{"formula": "adsorbed SiCl4 on bare Ru(0001)", "case": "coverage 0.99 per nm², intact", "xc": "r2SCAN+rVV10", "remark": "at best metastable, as a reacted form is lower in r2SCAN+rVV10", "net Bader charge on the adsorbate [e]": -0.04, "work function change on adsorption [eV]": -1.11}
{"formula": "W(NtBu)2(NMe2)2 adsorbed on Mo(110), with half a layer of O in threefold hollows (2×1)", "case": "coverage 0.55 per nm², intact", "xc": "r2SCAN+rVV10", "net Bader charge on the adsorbate [e]": 0.27, "work function change on adsorption [eV]": -1.13}